DFT results

Calculations on ethanol adsorbed on Si(100)-(2×1):H with one H per dimer atom (simulation cell cross-section 1.18 nm²) with transition-state theory on optB88-vdW//r2SCAN+rVV10 (remark: not checked against measurements) yield a log10 of the rate constant of molecular desorption in s⁻¹ (150 °C) of 12.0, a log10 of the rate constant of molecular desorption in s⁻¹ (250 °C) of 12.7 and a log10 of the rate constant of molecular desorption in s⁻¹ (350 °C) of 13.1.
With transition-state theory on rev-vdW-DF2//r2SCAN+rVV10, we obtain for H2 adsorbed on a full inhibitor layer of hexamethyldisilazane (bound by SiMe3(NHSiMe3) + H* → SiC3H9* + SiC3H11N; 2.8 per nm²) on OH-terminated amorphous SiO$_2$ (4.1 OH nm⁻²) (simulation cell cross-section 1.45 nm²) (remark: r2SCAN+rVV10 missed its lab check on layers' densities and losses; one patch of a glass that a learned potential made; the slab has a lower form) a log10 of the rate constant of molecular desorption in s⁻¹ (150 °C) of 11.9, a log10 of the rate constant of molecular desorption in s⁻¹ (250 °C) of 11.8, a log10 of the rate constant of molecular desorption in s⁻¹ (350 °C) of 11.7 and a log10 of the rate constant of molecular desorption in s⁻¹ (450 °C) of 11.6.
With transition-state theory on HSE06-D3(BJ)//r2SCAN+rVV10, we obtain for MoO2Cl2 adsorbed on a full inhibitor layer of bis(dimethylamino)dimethylsilane (bound by SiMe2(NMe2)2 + H* → SiC4H12N* + C2H7N; 2.0 per nm²) on β-Si$_3$N$_4$(0001) surface with OH and NH densities of 6.0 and 6.0 nm⁻², respectively (simulation cell cross-section 1.50 nm²) (remark: not checked against measurements; the slab has a lower form; with estimated vibrations) a log10 of the rate constant of molecular desorption in s⁻¹ (250 °C) of 12.2.
Calculations on tetrakis(tert-butoxo)hafnium adsorbed on a full inhibitor layer of acetic acid (bound by AcOH + OH* → C2H3O2* + H2O; 6.7 per nm²) on amorphous HfO2 with 6.7 OH per nm² (1.19 nm² cell) with transition-state theory on rev-vdW-DF2//r2SCAN+rVV10 (remark: not checked against measurements; crowded by its periodic images; one patch of a glass that a learned potential made; with estimated vibrations) yield a log10 of the rate constant of molecular desorption in s⁻¹ (150 °C) of 12.7.
Calculations on Mo(CO)6 adsorbed on a full inhibitor layer of iodoethane (bound by EtI → C2H4* + I* + ½ H2; 2.7 per nm²), less one molecule per cell, on clean W(110) (simulation cell cross-section 1.48 nm²) with transition-state theory on optB88-vdW//r2SCAN+rVV10 (remark: not checked against measurements; the reference layer relaxed to a lower form; with estimated vibrations) yield a log10 of the rate constant of molecular desorption in s⁻¹ (150 °C) of 11.2 and a log10 of the rate constant of molecular desorption in s⁻¹ (250 °C) of 12.8.
Calculations on HfCl4 adsorbed on a full inhibitor layer of hexafluoroacetylacetone (enol) (bound by Hhfac → C5HO2F6* + ½ H2; 2.7 per nm²) on clean Cu(111) (simulation cell cross-section 1.48 nm²) with transition-state theory on r2SCAN+rVV10 (remark: not checked against measurements; with estimated vibrations) yield a log10 of the rate constant of molecular desorption in s⁻¹ (150 °C) of 12.5.
Calculations on HfI4 adsorbed on a full inhibitor layer of acetic acid (bound by AcOH → C2H3O2* + ½ H2; 7.6 per nm²), less one molecule per cell, on clean Ru(0001) (simulation cell cross-section 1.57 nm²) with transition-state theory on optB88-vdW//r2SCAN+rVV10 (remark: not checked against measurements; with estimated vibrations) yield a log10 of the rate constant of molecular desorption in s⁻¹ (150 °C) of 12.0.
Calculations on 3-hexyne adsorbed on amorphous MoO$_3$ with 4.1 OH/nm² (model of the native oxide on Mo) (simulation cell cross-section 1.46 nm²) with transition-state theory on rev-vdW-DF2//r2SCAN+rVV10 (remark: not checked against measurements; one patch of a glass that a learned potential made) yield a log10 of the rate constant of molecular desorption in s⁻¹ (150 °C) of 12.1.
With transition-state theory on optB88-vdW//r2SCAN+rVV10, we obtain for MoCl5 adsorbed on a full inhibitor layer of hexanethiol (bound by HexSH + OH* → C6H13S* + H2O; 4.5 per nm²) on OH-terminated amorphous Al$_2$O$_3$ (7.2 OH nm⁻²) (simulation cell cross-section 1.11 nm²) (remark: not checked against measurements; one patch of a glass that a learned potential made; the adsorbed precursor has a lower state, perhaps behind a barrier; the slab has a lower form; with estimated vibrations) a log10 of the rate constant of molecular desorption in s⁻¹ (250 °C) of 11.0, a log10 of the rate constant of molecular desorption in s⁻¹ (400 °C) of 12.3 and a log10 of the rate constant of molecular desorption in s⁻¹ (550 °C) of 13.0.
Calculations on tetrakis(dimethylamido)molybdenum adsorbed on a full inhibitor layer of aniline (bound by aniline → C6H6N* + ½ H2; 4.5 per nm²), less one molecule per cell, on clean TiN(100) (simulation cell cross-section 1.78 nm²) with transition-state theory on rev-vdW-DF2//r2SCAN+rVV10 (remark: not checked against measurements; with estimated vibrations) yield a log10 of the rate constant of molecular desorption in s⁻¹ (150 °C) of 11.9.
Calculations on bis(ethylcyclopentadienyl)ruthenium adsorbed on a full inhibitor layer of acetic acid (bound by AcOH → C2H3O2* + ½ H2; 6.8 per nm²), less one molecule per cell, on clean Co(0001) (simulation cell cross-section 1.47 nm²) with transition-state theory on rev-vdW-DF2//r2SCAN+rVV10 (remark: not checked against measurements; with estimated vibrations) yield a log10 of the rate constant of molecular desorption in s⁻¹ (150 °C) of 9.4, a log10 of the rate constant of molecular desorption in s⁻¹ (250 °C) of 11.1 and a log10 of the rate constant of molecular desorption in s⁻¹ (350 °C) of 12.3.
With transition-state theory on rev-vdW-DF2//r2SCAN+rVV10, we obtain for bis(tert-butylimido)bis(dimethylamido)molybdenum adsorbed on a full inhibitor layer of acetylacetone (enol) (bound by Hacac → C5H7O2* + ½ H2; 3.3 per nm²), less one molecule per cell, on clean Mo(110) (simulation cell cross-section 1.54 nm²) (remark: not checked against measurements; with estimated vibrations) a log10 of the rate constant of molecular desorption in s⁻¹ (150 °C) of 11.7.
Calculations on HfCl4 adsorbed on a full inhibitor layer of trimethoxy(propyl)silane (bound by Si(nPr)(OMe)3 + H* → SiC5H13O2* + CH4O; 2.3 per nm²) on hydroxylated (-111) surface of monoclinic ZrO$_2$, with 4.5 bridging OH groups per nm² (simulation cell cross-section 1.33 nm²) with transition-state theory on r2SCAN+rVV10 (remark: not checked against measurements; with estimated vibrations) yield a log10 of the rate constant of molecular desorption in s⁻¹ (150 °C) of 12.8.